formula, space group, case, functional, remark, result
amorphous In-Ga oxide (In:Ga = 2:1), -, "O atom (of a hydroxyl; neighbours In at 2.26 Å (which has 6 O), In at 2.32 Å (6 O); H at 0.973 Å; 0.97 Å from the defect) at interstitial H (charge +1; as a hydroxyl; nearest metals In at 2.5 Å, Ga at 2.6 Å, In at 2.6 Å, Ga at 2.8 Å and In at 2.8 Å), 1 eV broadening, energy scale calibrated to ZnO's measured peak", r²SCAN with half a core hole, such values missed their lab check; a learned potential made the glass, "O K-edge onset energy (σ = 0.25 Mb) 532.99 eV; E_centroid (O K-edge XAS, 528–548 eV) 539.43 eV; O K-edge NEXAFS peak position (1st of 2) 535.8 eV; energy of the 2nd of 2 peaks in the O K-edge XANES 539.5 eV"
ordered Hf₀.₅Zr₀.₅O₂, "Pc, No. 7", "pair made of an Al-on-Zr substitution and an Y-on-Hf substitution, polar orthorhombic phase, Hf and Zr in alternate (001) planes, charge -1, spin 1/2, about C1 symmetry, nucleus: Y with 7 O at 2.14 to 2.43 Å, part of the defect, 2.43 Å from the atom with the most spin", DD-PBE0 on HSE06 geometries, this charge is never the stable one; the isotropic part lacks core polarization, ⁸⁹Y isotropic hyperfine coupling constant 1.00 MHz; ⁸⁹Y uniaxial hyperfine constant (A∥ − a_iso)/2 -0.51 MHz
β-Si₃N₄(0001) with 6.0 OH/nm² and 6.0 NH/nm², -, "band of the antisymmetric C-H stretch of CH3 bonded to N (the lower in wavenumber of 2 such; 9 modes per cell) at the reacting site after the step O-H* + Hf(NMe2)4 → O-Hf(NMe2)3* + HNMe2, in-plane cell area of 1.5 nm²", PBEsol, "not checked against measurements; the product may have lower forms; rough, from few k-points", "infrared band strength per cell, summed over the two in-plane axes 200 km/mol"
Ca_ad on free-standing ML 2H-WSe₂, -, -, r²SCAN+rVV10, not checked against measurements, uncharged-defect formation energy (μ_Ca from bulk fcc Ca) 1.16 eV
"heavily manganese-doped 3C-SiC (F-43m, doping concentration 1.5×10²¹ cm⁻³, 3.12% C-site substitution)", -, "neutral dopant superlattice, lattice fixed at the undoped r2SCAN value, Cs site, without SOC", TASK on r²SCAN geometries, "not checked against measurements; another form is close in energy, and other methods may prefer it; other states lie between the host-like edges", "computed energy gap change due to doping, between the band edges of host character 0.423 eV"
alpha-Al₂O₃, -, "pair made of a C-on-O substitution and a Zn-on-Al substitution, charge state +1, C1 symmetry", PBEsol at r²SCAN's lattice, -, mean separation of the defect's carbon atom from 2 neighbouring oxygen atoms 1.537 Å
Ru substituting for Al at the coincidence interface of Al-terminated θ-CuAl2(001) with two sheets of graphene, -, "one solute atom per 1.08 nm², matched at 3:20 surface cells, rotated by 15°, graphene strained by 3.5% and -0.4%", rev-vdW-DF2, "not checked against measurements; an idealized interface, with no sites tried inside the graphene", solute segregation energy to the energetically preferred site from a substitutional site in bulk CuAl₂ (negative if bound) -0.24 eV
interstitial H near the interface of amorphous La2O3 on amorphous HfO2, -, "0.7 Å into the amorphous La2O3 from interface 1, bonded to 1 O at charge +1, bonded to 1 Hf + 2 La at charge -1", TASK, one site in one model; a metastable level in HSE06; not converged with the cell's size; the same calculation in HSE06 missed its lab check, 0/-1 CTL referenced to the VBM of amorphous La₂O₃ 0.42 eV
atomic F adsorbed on Al-terminated Ni2Al3(10-11), -, -, rev-vdW-DF2, this method missed its lab check, ΔE_ads (negative for stable adsorption) -6.00 eV; formation energy relative to HF(g) and H₂(g) -2.10 eV
gas-phase dissociative ionization e⁻ + MnCp(CO)(NCMe) → Mn(CO)(NCMe) + Cp⁺ + 2 e⁻, -, NCMe: acetonitrile, PBE0-D3(BJ)//ωB97X-D3(BJ), not checked against measurements; a ground state's spin is unsure, thermodynamic threshold (T = 0 K) 11.10 eV
the reaction SiH3CH3* → CH3* + SiH3* on Si-terminated PtSi(011) (axes b < a < c) precovered with 15.8 Si per nm², -, 1.58 nm² cell, r²SCAN+rVV10//rev-vdW-DF2, the same calculation in rev-vdW-DF2 missed its lab check on clean surfaces' barriers; the surface itself rearranges; the layer rearranges into a lower form than its reference; the search may have missed a lower arrangement of the layer, reverse barrier referenced to the products adsorbed separately 3.15 eV
Ge diffusion in bulk hcp Ru, -, -, RPBE, the same calculation in r2SCAN missed its lab check, "Ea (diffusion, incl. any defect formation) 4.16 eV"
α-cristobalite SiO₂(101) with OSiMe3 and OH coverages of 2.4 and 2.4 nm⁻², -, "C atom (in CH2O; bonded to 2 H and O, and to C of the surface) of reacted HCHO (turned into C2H5O (with CH3 from the slab, on Si)), surface coverage 0.61 nm⁻²", PBEsol ΔSCF on r²SCAN+rVV10 geometries, "its lab check passed, but had no case like this; one of several forms of this termination; other products may be lower", BE(C 1s) relative to E_vac of the surface prior to adsorption (single-line experimental calibration) 291.40 eV
"lone Zr atom on a free-standing 1H-MoS₂ sheet, one layer thick, with Re substituting for one Mo", -, -, HSE06+rVV10 on r²SCAN+rVV10 geometries, the same calculation in r2SCAN+rVV10 missed its lab check, "energy of the transition state for crossing the sheet, with the free atom as zero -2.43 eV; ETS for penetration vs. adatom on the pristine sheet 0.69 eV"
a shorted capacitor of tetragonal (P42/nmc) Hf0.5Zr0.5O2 (100) between Rh(110) electrodes, -, "8 cation planes thick, ordered alloy, clamped to the polar phase's lattice, pseudocubic indices, fourfold axis in the plane along the polar phase's long axis, fcc Rh strained to fit the film, abrupt single-domain model, at the wider of its two interfaces", r²SCAN+rVV10, "not checked against measurements; the film didn't stay uniform, so its phase and any polarization are only the starting ones; the film reconstructed here", density of atomic contacts across the interface between film-side Hf and electrode-side Rh 7.6 per nm²; smallest interatomic separation between film-side Hf and electrode-side Rh 2.85 Å; mean contact distance between the film's hafnium and the electrode's rhodium atoms 3.23 Å
BAs (F-43m) at 3.12% Cd occupancy of the B site (1.1×10²¹ Cd atoms per cm³), -, "neutral dopants in a periodic supercell, undoped r2SCAN lattice parameters, without SOC", r2SCAN, not checked against measurements, "E_VBM − EF (pristine host, rigid bands, equal hole concentration) 0.391 eV; D(EF) for rigid bands of the pure host at matched hole density 4.7e+21 per eV per cm³"
the aqueous cleavage of the In-As bond of In(OH)2(H2O)-AsH2 (a cluster model of InAs) by HF, -, "2 further explicit waters, etchant at 1 mol/L, a path on which the metal first binds the new group", PBE0-D3(BJ)/SMD//B3LYP-D4, this method missed its lab check; includes the metal's uptake of water; the metal may hold too few waters, "Gibbs free energy of association of the separated reactants into the reactant complex at 25 °C -15.4 kJ/mol; Gibbs free energy of the first transition state (In-F bond formation) relative to the separated reactants at 25 °C 3.0 kJ/mol; ΔG of the first intermediate (bond unbroken, new non-aqua ligand on the metal) vs. separated reactants at 25 °C -37.9 kJ/mol; relative Gibbs energy of TS2 (2 H transfers, 25 °C, separated reactants = 0) 56.0 kJ/mol; free energy of intermediate 2, with the bond unbroken and a new non-aqua ligand on the metal centre, relative to the isolated reactants at 25 °C 32.7 kJ/mol; Gibbs energy ΔG of the In–As bond-breaking transition state TS3 at 25 °C referenced to infinitely separated reactants 40.4 kJ/mol"
"bare WC(0001), ending in W", -, "ordered monolayer of the amine C12H27N (R-NH2 → RNH2*, R = dodecyl), coverage 5.47 molecules nm⁻², 2 per surface cell", rev-vdW-DF2, -, N_gauche in the tails 0 per cell; average number of molecule–surface bonds 1 per molecule; average distance from the adsorbate's N to the surface W atoms it is bonded to 2.34 Å
adsorbate-free Ge-terminated Si(001) surface with 2×1 periodicity, -, "neutral Te atom on Si's site, A = 2.36 nm² per surface cell", HSE06-D3(BJ)//r²SCAN+rVV10, r2SCAN+rVV10 missed its lab check; its electronic state is in doubt; may include the trapping of the dopant's carrier, "ΔE_seg (L9 → L2), <0 favourable -1.93 eV; ΔE_seg (L9 → L3, trough site between dimer rows), <0 favourable -0.86 eV; layer-9-to-layer-4 segregation energy, inter-row position, negative values favour segregation -0.71 eV; ΔE_seg (L9 → L6), <0 favourable -0.28 eV"
"Si(100)-(2×1):H,OH (one of each per dimer, OH at the same end of every dimer in a row)", -, "band of the bend of SiH bonded to three Si (4 modes per cell) at the reacting site after the step O-H* + O-MoO2Cl* → (O)2MoO2* + HCl (earlier: MoO2Cl2 binds at O-H and loses Cl as HCl), in-plane cell area of 1.2 nm²", rev-vdW-DF2, the product may have lower forms, intensity-weighted mean harmonic frequency 589 cm-1
TiSi₂, "Cmcm, No. 63", "Pd diffusion by exchange with a vacancy, on the Si site, paired with a V_Si, axes a < c < b, rich limits from the pure elements or spontaneous vacancy formation, competing phases ignored", r2SCAN, this method missed its lab check; diffusion in real samples may be far faster, "Ea for diffusion, equilibrium cv, Ti-rich 1.41 eV; Ea for diffusion, equilibrium cv, Si-rich 2.11 eV"
adsorbate-free GaAs(110), -, "band of the symmetric C-H stretch of CH3 bonded to Si (3 modes per cell) at the reacting site after the step SiMe3(NMe2) → SiMe3* + NMe2*, in-plane cell area of 1.4 nm²", rev-vdW-DF2, the product may have lower forms, intensity-weighted mean harmonic frequency 2912 cm-1
amorphous InGaZnO_x (In/Ga/Zn molar ratio 2/3/1), -, "O atom (bonded to 1 In, 2 Ga and 1 Zn at 1.91 to 2.15 Å), defect-free, melt-quenched sample 5", r²SCAN with semicore states, such values missed their lab check; a learned potential made the glass, nuclear quadrupole coupling constant C_Q of ¹⁷O -2.22 MHz
ferroelectric Pca2_1 ZrO₂(001) film sandwiched between W(110) electrodes under short-circuit conditions, -, "8 cation planes thick, bcc W strained to fit the film, abrupt single-domain model, polarization counted from cubic fluorite, with 1 O removed for each outermost cation at its top interface", TASK on r²SCAN+rVV10 geometries, not checked against measurements, "Δ[(φn,top + φn,bottom)/2] between polarization states (up − down) -0.79 eV"